Relaxed structures from a DFT study of these cases:
- dicarbonyl(cyclopentadienyl)cobalt adsorbed on bare Mo(110)
- the reaction CoCp(CO)2 → Co(C5H5)(CO)* + CO* (CoCp(CO)2 = dicarbonyl(cyclopentadienyl)cobalt) on bare Mo(110)
- the reaction CoCp(CO)2 → C7H4CoO2* + H* (by C-H scission; CoCp(CO)2 = dicarbonyl(cyclopentadienyl)cobalt) on bare Mo(110)

They can include metastable forms and reference structures, such as a clean host or a free molecule. Learned potentials proposed many of the starting structures, and made any amorphous part.

A slab (C7CoH5Mo64O2), relaxed in r2SCAN+rVV10 with the first 32 atoms held:
79
Lattice="10.8912 0 0 -3.6304 10.2683 0 0 0 27.5" pbc="T T F"
Mo 0.908 1.284 6
Mo 3.63 1.284 6
Mo 6.353 1.284 6
Mo 9.076 1.284 6
Mo 0 3.851 6
Mo 2.723 3.851 6
Mo 5.446 3.851 6
Mo 8.168 3.851 6
Mo -0.908 6.418 6
Mo 1.815 6.418 6
Mo 4.538 6.418 6
Mo 7.261 6.418 6
Mo -1.815 8.985 6
Mo 0.908 8.985 6
Mo 3.63 8.985 6
Mo 6.353 8.985 6
Mo 0 0 8.223
Mo 2.723 0 8.223
Mo 5.446 0 8.223
Mo 8.168 0 8.223
Mo -0.908 2.567 8.223
Mo 1.815 2.567 8.223
Mo 4.538 2.567 8.223
Mo 7.261 2.567 8.223
Mo -1.815 5.134 8.223
Mo 0.908 5.134 8.223
Mo 3.63 5.134 8.223
Mo 6.353 5.134 8.223
Mo -2.723 7.701 8.223
Mo 0 7.701 8.223
Mo 2.723 7.701 8.223
Mo 5.446 7.701 8.223
Mo 0.876 1.242 10.398
Mo 9.064 1.273 10.445
Mo 2.751 3.893 10.398
Mo 1.821 6.433 10.445
Mo 4.556 6.447 10.435
Mo 6.332 8.958 10.435
Mo 3.642 1.276 10.462
Mo 6.333 1.293 10.464
Mo 0.007 3.846 10.476
Mo 8.186 3.836 10.461
Mo 5.446 3.858 10.474
Mo -0.888 6.405 10.461
Mo 7.278 6.406 10.463
Mo -1.821 8.982 10.474
Mo 0.892 9.001 10.465
Mo 3.613 8.997 10.459
Mo 1.865 2.533 12.463
Mo 8.178 0.01 12.577
Mo 5.359 0.062 12.612
Mo 7.271 2.573 12.589
Mo -1.801 5.124 12.603
Mo 6.395 5.142 12.573
Mo 3.616 5.185 12.612
Mo -0.001 7.69 12.589
Mo 2.717 7.688 12.577
Mo 5.444 7.703 12.561
Mo 8.175 7.66 12.573
Mo 7.21 10.264 12.612
Mo 4.59 2.59 12.725
Mo 9.972 2.553 12.709
Mo 0.916 5.151 12.708
Mo -0.913 10.213 12.724
C 0.765 1.523 13.93
C 2.459 3.898 13.929
O 1.176 0.329 14.383
O 3.72 3.916 14.385
Co 0.851 3.254 14.735
H 9.076 3.485 15.762
H -0.256 5.695 15.754
C -0.769 3.531 16.025
C 0.053 4.695 16.021
C 1.359 4.304 16.444
H -0.286 1.405 16.518
C 0.038 2.432 16.452
H 2.219 4.954 16.503
C 1.35 2.909 16.722
H 2.194 2.315 17.035

A slab (C7CoH5Mo64O2), relaxed in r2SCAN+rVV10 with the first 32 atoms held:
79
Lattice="10.8912 0 0 -3.6304 10.2683 0 0 0 27.5" pbc="T T F"
Mo 0.908 1.284 6
Mo 3.63 1.284 6
Mo 6.353 1.284 6
Mo 9.076 1.284 6
Mo 0 3.851 6
Mo 2.723 3.851 6
Mo 5.446 3.851 6
Mo 8.168 3.851 6
Mo -0.908 6.418 6
Mo 1.815 6.418 6
Mo 4.538 6.418 6
Mo 7.261 6.418 6
Mo -1.815 8.985 6
Mo 0.908 8.985 6
Mo 3.63 8.985 6
Mo 6.353 8.985 6
Mo 0 0 8.223
Mo 2.723 0 8.223
Mo 5.446 0 8.223
Mo 8.168 0 8.223
Mo -0.908 2.567 8.223
Mo 1.815 2.567 8.223
Mo 4.538 2.567 8.223
Mo 7.261 2.567 8.223
Mo -1.815 5.134 8.223
Mo 0.908 5.134 8.223
Mo 3.63 5.134 8.223
Mo 6.353 5.134 8.223
Mo -2.723 7.701 8.223
Mo 0 7.701 8.223
Mo 2.723 7.701 8.223
Mo 5.446 7.701 8.223
Mo 3.628 1.285 10.439
Mo 9.079 1.296 10.444
Mo 2.696 3.829 10.419
Mo 1.822 6.398 10.44
Mo 4.526 6.408 10.44
Mo 7.271 6.411 10.445
Mo -1.801 8.987 10.446
Mo 6.372 9.032 10.412
Mo 0.908 1.288 10.456
Mo 6.362 1.269 10.479
Mo -0.012 3.855 10.46
Mo 5.432 3.863 10.457
Mo 8.15 3.858 10.465
Mo -0.906 6.412 10.458
Mo 0.924 8.958 10.461
Mo 3.64 8.987 10.502
Mo 5.599 7.731 12.512
Mo 10.878 0.011 12.569
Mo 5.337 0.094 12.644
Mo 1.802 2.567 12.569
Mo 4.499 2.573 12.559
Mo 7.233 2.605 12.56
Mo 9.974 2.57 12.579
Mo 0.936 5.148 12.587
Mo 3.573 5.12 12.594
Mo 9.037 5.155 12.592
Mo -2.686 7.705 12.59
Mo 0.03 7.694 12.591
Mo -0.89 10.267 12.589
Mo 6.355 5.094 12.718
Mo 4.554 10.245 12.737
Mo 2.742 7.725 12.818
C 4.489 6.653 13.924
C 3.108 9.267 14.125
O 4.843 5.413 14.323
O 6.51 0.253 14.431
Co 4.487 8.255 14.89
H 7.15 9.019 15.621
C 6.179 8.766 16.022
H 8.764 0.47 16.106
H 6.284 6.545 16.214
C 5.12 9.674 16.287
C 5.728 7.459 16.357
C 4.393 7.555 16.844
C 4.017 8.923 16.795
H 3.05 9.327 17.053
H 3.769 6.73 17.152

A slab (C7CoH5Mo64O2), relaxed in r2SCAN+rVV10 with the first 32 atoms held:
79
Lattice="10.8912 0 0 -3.6304 10.2683 0 0 0 27.5" pbc="T T F"
Mo 0.908 1.284 6
Mo 3.63 1.284 6
Mo 6.353 1.284 6
Mo 9.076 1.284 6
Mo 0 3.851 6
Mo 2.723 3.851 6
Mo 5.446 3.851 6
Mo 8.168 3.851 6
Mo -0.908 6.418 6
Mo 1.815 6.418 6
Mo 4.538 6.418 6
Mo 7.261 6.418 6
Mo -1.815 8.985 6
Mo 0.908 8.985 6
Mo 3.63 8.985 6
Mo 6.353 8.985 6
Mo 0 0 8.223
Mo 2.723 0 8.223
Mo 5.446 0 8.223
Mo 8.168 0 8.223
Mo -0.908 2.567 8.223
Mo 1.815 2.567 8.223
Mo 4.538 2.567 8.223
Mo 7.261 2.567 8.223
Mo -1.815 5.134 8.223
Mo 0.908 5.134 8.223
Mo 3.63 5.134 8.223
Mo 6.353 5.134 8.223
Mo -2.723 7.701 8.223
Mo 0 7.701 8.223
Mo 2.723 7.701 8.223
Mo 5.446 7.701 8.223
Mo 3.604 1.262 10.419
Mo 2.73 3.831 10.44
Mo 5.434 3.841 10.439
Mo 8.179 3.844 10.445
Mo -0.894 6.42 10.446
Mo 7.279 6.465 10.413
Mo 0.905 8.986 10.439
Mo 6.356 8.997 10.444
Mo 0.896 1.288 10.461
Mo 6.34 1.296 10.457
Mo 9.057 1.29 10.466
Mo 0.002 3.844 10.459
Mo 1.832 6.391 10.461
Mo 4.547 6.42 10.502
Mo -1.815 8.99 10.456
Mo 3.639 8.97 10.479
Mo 6.506 5.163 12.512
Mo 5.406 0.006 12.559
Mo 8.142 0.037 12.56
Mo 10.882 0.002 12.58
Mo 1.843 2.581 12.587
Mo 4.482 2.552 12.595
Mo 9.943 2.587 12.592
Mo -1.779 5.137 12.59
Mo 0.938 5.125 12.591
Mo 0.018 7.699 12.589
Mo 8.153 7.712 12.57
Mo 2.614 7.795 12.644
Mo -0.922 10.267 12.569
Mo 7.262 2.528 12.718
Mo 5.461 7.678 12.737
Mo 3.65 5.158 12.818
C 5.398 4.086 13.925
C 4.014 6.7 14.126
O 5.75 2.847 14.324
O 3.782 7.952 14.435
Co 5.394 5.689 14.89
H 8.041 6.507 15.623
C 7.078 6.228 16.024
H 5.986 8.172 16.13
H 7.236 4.007 16.19
C 6.659 4.906 16.345
C 5.999 7.107 16.301
C 5.322 4.966 16.836
C 4.914 6.325 16.804
H 4.72 4.123 17.137
H 3.939 6.703 17.069

A slab (C7CoH5Mo64O2), relaxed in r2SCAN+rVV10 with the first 32 atoms held:
79
Lattice="10.8912 0 0 -3.6304 10.2683 0 0 0 27.5" pbc="T T F"
Mo 0.908 1.284 6
Mo 3.63 1.284 6
Mo 6.353 1.284 6
Mo 9.076 1.284 6
Mo 0 3.851 6
Mo 2.723 3.851 6
Mo 5.446 3.851 6
Mo 8.168 3.851 6
Mo -0.908 6.418 6
Mo 1.815 6.418 6
Mo 4.538 6.418 6
Mo 7.261 6.418 6
Mo -1.815 8.985 6
Mo 0.908 8.985 6
Mo 3.63 8.985 6
Mo 6.353 8.985 6
Mo 0 0 8.223
Mo 2.723 0 8.223
Mo 5.446 0 8.223
Mo 8.168 0 8.223
Mo -0.908 2.567 8.223
Mo 1.815 2.567 8.223
Mo 4.538 2.567 8.223
Mo 7.261 2.567 8.223
Mo -1.815 5.134 8.223
Mo 0.908 5.134 8.223
Mo 3.63 5.134 8.223
Mo 6.353 5.134 8.223
Mo -2.723 7.701 8.223
Mo 0 7.701 8.223
Mo 2.723 7.701 8.223
Mo 5.446 7.701 8.223
Mo 3.604 1.237 10.41
Mo 0.001 3.856 10.445
Mo 5.458 3.864 10.433
Mo 8.176 3.87 10.434
Mo 7.281 6.445 10.435
Mo -1.832 8.971 10.441
Mo 3.63 8.989 10.448
Mo 0.906 1.273 10.461
Mo 6.343 1.296 10.477
Mo 9.062 1.295 10.457
Mo 2.731 3.853 10.471
Mo -0.893 6.417 10.458
Mo 1.838 6.406 10.454
Mo 4.551 6.407 10.476
Mo 0.895 8.973 10.451
Mo 6.342 9 10.46
Mo -0.001 0.026 12.59
Mo 8.199 0.005 12.63
Mo 4.396 2.474 12.599
Mo 1.736 2.62 12.583
Mo 9.94 2.588 12.587
Mo 0.96 5.122 12.596
Mo 6.419 5.147 12.622
Mo 9.064 5.143 12.578
Mo 0.026 7.703 12.563
Mo 2.763 7.691 12.59
Mo 8.165 7.703 12.56
Mo 5.44 7.759 12.575
Mo 1.917 10.219 12.613
Mo 7.278 2.604 12.678
Mo 3.649 5.167 12.727
Mo -0.917 10.25 12.678
C 5.597 3.54 13.891
C 4.13 0.96 14.105
O 5.191 4.748 14.346
O 3.215 0.335 14.742
Co 5.725 1.786 14.742
H 7.91 0.042 15.477
H 8.238 2.711 15.729
C 7.174 0.746 15.842
C 7.353 2.151 15.991
C 5.863 0.424 16.294
H 1.775 9.715 16.263
C 6.152 2.688 16.558
C 5.239 1.624 16.752
H 5.963 3.732 16.753
H 4.229 1.706 17.121

A slab (C7CoH5Mo64O2), relaxed in r2SCAN+rVV10 with the first 32 atoms held:
79
Lattice="10.8912 0 0 -3.6304 10.2683 0 0 0 27.5" pbc="T T F"
Mo 0.908 1.284 6
Mo 3.63 1.284 6
Mo 6.353 1.284 6
Mo 9.076 1.284 6
Mo 0 3.851 6
Mo 2.723 3.851 6
Mo 5.446 3.851 6
Mo 8.168 3.851 6
Mo -0.908 6.418 6
Mo 1.815 6.418 6
Mo 4.538 6.418 6
Mo 7.261 6.418 6
Mo -1.815 8.985 6
Mo 0.908 8.985 6
Mo 3.63 8.985 6
Mo 6.353 8.985 6
Mo 0 0 8.223
Mo 2.723 0 8.223
Mo 5.446 0 8.223
Mo 8.168 0 8.223
Mo -0.908 2.567 8.223
Mo 1.815 2.567 8.223
Mo 4.538 2.567 8.223
Mo 7.261 2.567 8.223
Mo -1.815 5.134 8.223
Mo 0.908 5.134 8.223
Mo 3.63 5.134 8.223
Mo 6.353 5.134 8.223
Mo -2.723 7.701 8.223
Mo 0 7.701 8.223
Mo 2.723 7.701 8.223
Mo 5.446 7.701 8.223
Mo 3.635 1.284 10.448
Mo 9.085 1.298 10.435
Mo 0.018 3.879 10.436
Mo 8.184 3.862 10.434
Mo 1.808 6.397 10.443
Mo 7.266 6.42 10.446
Mo 3.595 8.945 10.41
Mo 0.894 1.292 10.475
Mo 6.369 1.279 10.475
Mo 2.74 3.846 10.459
Mo 5.461 3.841 10.457
Mo -0.913 6.431 10.457
Mo 4.53 6.413 10.462
Mo -1.832 9.002 10.452
Mo 0.902 8.969 10.45
Mo 6.353 8.992 10.469
Mo 2.701 0.031 12.589
Mo 5.368 0.079 12.615
Mo -0.92 2.629 12.623
Mo 1.87 2.581 12.573
Mo 4.531 2.598 12.625
Mo -1.803 5.123 12.579
Mo 0.911 5.131 12.561
Mo 3.655 5.139 12.591
Mo 6.388 5.099 12.586
Mo 5.519 7.643 12.584
Mo -0.009 7.725 12.562
Mo 8.138 7.745 12.596
Mo 4.5 10.106 12.597
Mo 0.029 0.023 12.724
Mo 7.287 2.596 12.683
Mo 2.713 7.687 12.678
C 8.734 1.321 13.894
C 3.142 9.353 14.105
O 10.01 1.331 14.344
Co 7.044 0.855 14.748
O 2.892 8.271 14.739
H 4.601 2.173 15.531
H 6.917 3.556 15.69
C 5.552 1.793 15.88
C 6.77 2.524 15.972
C 5.799 0.473 16.354
H 1.456 9.931 16.364
C 7.763 1.649 16.518
H 8.802 1.898 16.67
C 7.163 0.39 16.765
H 4.026 9.776 17.142

A slab (C7CoH5Mo64O2), relaxed in r2SCAN+rVV10 with the first 32 atoms held:
79
Lattice="10.8912 0 0 -3.6304 10.2683 0 0 0 27.5" pbc="T T F"
Mo 0.908 1.284 6
Mo 3.63 1.284 6
Mo 6.353 1.284 6
Mo 9.076 1.284 6
Mo 0 3.851 6
Mo 2.723 3.851 6
Mo 5.446 3.851 6
Mo 8.168 3.851 6
Mo -0.908 6.418 6
Mo 1.815 6.418 6
Mo 4.538 6.418 6
Mo 7.261 6.418 6
Mo -1.815 8.985 6
Mo 0.908 8.985 6
Mo 3.63 8.985 6
Mo 6.353 8.985 6
Mo 0 0 8.223
Mo 2.723 0 8.223
Mo 5.446 0 8.223
Mo 8.168 0 8.223
Mo -0.908 2.567 8.223
Mo 1.815 2.567 8.223
Mo 4.538 2.567 8.223
Mo 7.261 2.567 8.223
Mo -1.815 5.134 8.223
Mo 0.908 5.134 8.223
Mo 3.63 5.134 8.223
Mo 6.353 5.134 8.223
Mo -2.723 7.701 8.223
Mo 0 7.701 8.223
Mo 2.723 7.701 8.223
Mo 5.446 7.701 8.223
Mo 3.628 1.271 10.444
Mo 9.078 1.283 10.44
Mo -0.014 3.848 10.447
Mo 2.705 3.803 10.413
Mo 1.804 6.425 10.445
Mo 4.55 6.427 10.44
Mo 7.254 6.438 10.44
Mo 6.381 9.006 10.419
Mo 0.907 1.279 10.456
Mo 6.345 1.298 10.479
Mo 5.436 3.848 10.502
Mo 8.151 3.877 10.462
Mo -0.909 6.424 10.459
Mo -1.803 8.98 10.46
Mo 0.926 8.978 10.464
Mo 3.644 8.972 10.456
Mo 3.477 5.103 12.511
Mo 7.369 2.474 12.644
Mo 1.83 2.555 12.57
Mo 9.965 2.568 12.588
Mo 0.871 5.129 12.59
Mo 9.046 5.141 12.592
Mo 0.039 7.679 12.592
Mo 5.502 7.717 12.595
Mo 8.14 7.687 12.587
Mo 1.841 10.231 12.559
Mo -3.618 10.267 12.569
Mo -0.9 10.265 12.58
Mo 4.576 10.261 12.558
Mo 4.523 2.588 12.737
Mo 2.72 7.74 12.717
Mo 6.335 5.111 12.819
C 4.592 6.18 13.923
C 5.971 3.567 14.128
O 4.231 7.416 14.323
O 6.212 2.319 14.441
Co 4.588 4.577 14.888
H 1.965 3.673 15.622
C 2.915 3.995 16.022
H 2.676 6.211 16.145
H 4.078 2.095 16.166
C 4.024 3.162 16.321
C 3.284 5.336 16.319
C 5.077 3.991 16.815
C 4.62 5.334 16.819
H 6.063 3.653 17.094
H 5.189 6.205 17.105

A slab (C7CoH5Mo64O2), relaxed in r2SCAN+rVV10 with the first 32 atoms held:
79
Lattice="10.8912 0 0 -3.6304 10.2683 0 0 0 27.5" pbc="T T F"
Mo 0.908 1.284 6
Mo 3.63 1.284 6
Mo 6.353 1.284 6
Mo 9.076 1.284 6
Mo 0 3.851 6
Mo 2.723 3.851 6
Mo 5.446 3.851 6
Mo 8.168 3.851 6
Mo -0.908 6.418 6
Mo 1.815 6.418 6
Mo 4.538 6.418 6
Mo 7.261 6.418 6
Mo -1.815 8.985 6
Mo 0.908 8.985 6
Mo 3.63 8.985 6
Mo 6.353 8.985 6
Mo 0 0 8.223
Mo 2.723 0 8.223
Mo 5.446 0 8.223
Mo 8.168 0 8.223
Mo -0.908 2.567 8.223
Mo 1.815 2.567 8.223
Mo 4.538 2.567 8.223
Mo 7.261 2.567 8.223
Mo -1.815 5.134 8.223
Mo 0.908 5.134 8.223
Mo 3.63 5.134 8.223
Mo 6.353 5.134 8.223
Mo -2.723 7.701 8.223
Mo 0 7.701 8.223
Mo 2.723 7.701 8.223
Mo 5.446 7.701 8.223
Mo 0.895 1.257 10.41
Mo 3.615 1.266 10.449
Mo 9.075 1.277 10.448
Mo 2.738 3.84 10.45
Mo 8.17 3.884 10.423
Mo 7.26 6.429 10.438
Mo 0.896 8.972 10.432
Mo 6.34 1.277 10.47
Mo 0.01 3.843 10.461
Mo 5.444 3.856 10.475
Mo -0.902 6.42 10.454
Mo 1.822 6.409 10.463
Mo 4.567 6.421 10.455
Mo -1.82 8.975 10.463
Mo 3.619 8.989 10.47
Mo 6.338 8.988 10.465
Mo 7.388 2.553 12.548
Mo -0.008 0.044 12.572
Mo -0.89 2.562 12.578
Mo 0.847 5.15 12.609
Mo 9.063 5.149 12.556
Mo 3.6 5.186 12.633
Mo 0.002 7.704 12.581
Mo 2.7 7.698 12.572
Mo 5.44 7.724 12.57
Mo 8.153 7.694 12.581
Mo -0.903 10.258 12.574
Mo 1.796 10.255 12.648
Mo 4.543 2.537 12.694
Mo 1.872 2.61 12.674
Mo 6.324 5.08 12.744
Mo 4.529 10.26 12.681
C 5.91 3.308 14.101
C 2.591 3.819 14.086
Co 6.343 1.51 14.502
O 6.083 4.417 14.735
O 3.066 4.686 14.826
H 4.667 9.762 15.181
H 2.043 9.111 15.391
C 7.5 0.152 15.523
C 2.483 10.061 15.66
C 7.671 1.454 16.088
H 8.596 2.007 16.13
C 5.444 0.875 16.29
H 4.387 0.93 16.499
C 6.403 1.894 16.549
H 6.19 2.867 16.965

A slab (C7CoH5Mo64O2), relaxed in r2SCAN+rVV10 with the first 32 atoms held:
79
Lattice="10.8912 0 0 -3.6304 10.2683 0 0 0 27.5" pbc="T T F"
Mo 0.908 1.284 6
Mo 3.63 1.284 6
Mo 6.353 1.284 6
Mo 9.076 1.284 6
Mo 0 3.851 6
Mo 2.723 3.851 6
Mo 5.446 3.851 6
Mo 8.168 3.851 6
Mo -0.908 6.418 6
Mo 1.815 6.418 6
Mo 4.538 6.418 6
Mo 7.261 6.418 6
Mo -1.815 8.985 6
Mo 0.908 8.985 6
Mo 3.63 8.985 6
Mo 6.353 8.985 6
Mo 0 0 8.223
Mo 2.723 0 8.223
Mo 5.446 0 8.223
Mo 8.168 0 8.223
Mo -0.908 2.567 8.223
Mo 1.815 2.567 8.223
Mo 4.538 2.567 8.223
Mo 7.261 2.567 8.223
Mo -1.815 5.134 8.223
Mo 0.908 5.134 8.223
Mo 3.63 5.134 8.223
Mo 6.353 5.134 8.223
Mo -2.723 7.701 8.223
Mo 0 7.701 8.223
Mo 2.723 7.701 8.223
Mo 5.446 7.701 8.223
Mo 9.099 1.331 10.406
Mo 2.729 3.832 10.45
Mo 5.446 3.846 10.448
Mo 0.015 3.867 10.438
Mo 8.186 3.857 10.447
Mo 1.798 6.392 10.437
Mo -1.818 8.98 10.448
Mo 0.906 8.967 10.44
Mo 3.615 8.969 10.43
Mo 0.903 1.293 10.46
Mo 3.637 1.272 10.451
Mo 6.346 1.288 10.499
Mo -0.918 6.418 10.462
Mo 4.524 6.429 10.482
Mo 7.242 6.424 10.459
Mo 6.35 8.983 10.463
Mo 8.317 0.066 12.583
Mo 1.82 2.542 12.575
Mo 7.198 2.616 12.624
Mo 0.929 5.141 12.569
Mo 3.621 5.088 12.592
Mo 6.355 5.124 12.576
Mo 9.06 5.131 12.563
Mo 0.015 7.694 12.577
Mo 2.652 7.727 12.63
Mo 8.115 7.707 12.6
Mo -3.565 10.201 12.586
Mo -0.888 10.246 12.558
Mo -0.911 2.591 12.671
Mo 4.477 2.571 12.736
Mo 1.799 10.237 12.703
Mo 5.424 7.678 12.751
H 5.082 5.901 13.748
C 3.529 9.253 13.935
C 8.78 1.41 14.155
O 3.89 8.047 14.388
Co 7.066 0.774 14.645
C 5.3 1.966 14.668
O 9.638 2.114 14.762
H 6.805 3.574 15.179
H 0.726 10.239 15.15
C 5.122 0.708 15.375
C 6.399 2.59 15.391
C 6.065 0.578 16.447
C 6.851 1.752 16.459
H 7.66 1.979 17.138
H 2.512 10.012 17.126

A slab (C7CoH5Mo64O2), relaxed in r2SCAN+rVV10 with the first 32 atoms held:
79
Lattice="10.8912 0 0 -3.6304 10.2683 0 0 0 27.5" pbc="T T F"
Mo 0.908 1.284 6
Mo 3.63 1.284 6
Mo 6.353 1.284 6
Mo 9.076 1.284 6
Mo 0 3.851 6
Mo 2.723 3.851 6
Mo 5.446 3.851 6
Mo 8.168 3.851 6
Mo -0.908 6.418 6
Mo 1.815 6.418 6
Mo 4.538 6.418 6
Mo 7.261 6.418 6
Mo -1.815 8.985 6
Mo 0.908 8.985 6
Mo 3.63 8.985 6
Mo 6.353 8.985 6
Mo 0 0 8.223
Mo 2.723 0 8.223
Mo 5.446 0 8.223
Mo 8.168 0 8.223
Mo -0.908 2.567 8.223
Mo 1.815 2.567 8.223
Mo 4.538 2.567 8.223
Mo 7.261 2.567 8.223
Mo -1.815 5.134 8.223
Mo 0.908 5.134 8.223
Mo 3.63 5.134 8.223
Mo 6.353 5.134 8.223
Mo -2.723 7.701 8.223
Mo 0 7.701 8.223
Mo 2.723 7.701 8.223
Mo 5.446 7.701 8.223
Mo 0.861 1.234 10.389
Mo 9.063 1.26 10.437
Mo 8.182 3.822 10.437
Mo 2.729 3.886 10.416
Mo 1.824 6.442 10.447
Mo 4.559 6.436 10.429
Mo 6.342 8.948 10.435
Mo 0.899 9.023 10.446
Mo 3.638 1.273 10.454
Mo 6.331 1.293 10.468
Mo -0.01 3.866 10.497
Mo 5.438 3.86 10.48
Mo -0.871 6.413 10.468
Mo 7.302 6.391 10.48
Mo -1.826 8.983 10.479
Mo 3.623 8.996 10.457
Mo 1.852 2.526 12.442
Mo 10.864 0 12.632
Mo 5.369 0.057 12.597
Mo 7.247 2.552 12.572
Mo 6.385 5.121 12.574
Mo 3.604 5.195 12.629
Mo 0.012 7.696 12.628
Mo 2.769 7.716 12.556
Mo 5.472 7.695 12.562
Mo 8.168 7.666 12.609
Mo 4.543 10.266 12.567
Mo 9.925 2.518 12.658
Mo 4.574 2.595 12.724
Mo -0.907 10.251 12.673
Mo 9.041 5.07 12.757
Mo 0.986 5.267 12.807
C 2.493 3.815 13.928
C 0.486 1.668 14.008
O 1.09 0.558 14.412
Co 0.625 3.508 14.441
O 3.716 3.908 14.428
C -1.503 6.622 14.476
C 0.001 6.632 14.647
H -2.085 7.511 14.799
C 8.902 5.313 14.949
H 0.479 7.508 15.094
C 0.36 5.349 15.306
C -0.839 4.549 15.45
H 7.933 5.211 15.422
H 1.171 5.355 16.029
H -0.985 3.818 16.242
